Computed values

Task: estimate the DFT (LDA) result for In3AsSb2 (I-4m2).
Answer: formation energy -0.11 eV/atom